Computed values

[r2SCAN+U] Mg6TiO8 (Fm-3m, No. 225): computed smallest valence-to-conduction band separation at the same k-point = 4.34 eV
[hybrid DFT (HSE06)] CdAlSbTe (R3m): computed smallest valence-to-conduction band separation at the same k-point = 1.78 eV
[hybrid DFT (HSE06)] half-Heusler HoPtSb (remark: 4f levels left out): computed smallest valence-to-conduction band separation at the same k-point = 0.73 eV
[hybrid DFT (HSE06)] Ca5P8 (C2/m): computed smallest valence-to-conduction band separation at the same k-point = 1.91 eV